DFT results

transition-state theory on rev-vdW-DF2//r2SCAN+rVV10 run on clean (100)-oriented TiN surface, reaction [C5H4N]* + Mo(cht)(CO)3 → [C5H4N]Mo(cht)(CO)2* + CO (Mo(cht)(CO)3 = tricarbonyl(cycloheptatriene)molybdenum) at a full inhibitor layer of pyridine (bound by pyridine → C5H4N* + ½ H2; 4.5 per nm²), less one molecule per cell,, supercell area 1.78 nm², p_gas = 10 Pa (remark: not checked against measurements; a spectator ligand has slipped on or left its metal; its electronic state is in doubt; with estimated vibrations) finished: log10 of the net rate per site in s⁻¹, ignoring competing reactions (150 °C) = -32.9, log10 of the net rate per site in s⁻¹, ignoring competing reactions (250 °C) = -27.2, log10 of the net rate per site in s⁻¹, ignoring competing reactions (350 °C) = -23.4